compound; space group; theory; density of states within about 0.2 eV of the Fermi level [states/eV per atom]
PbSnTe₃; R3m; r2SCAN+rVV10; 0.401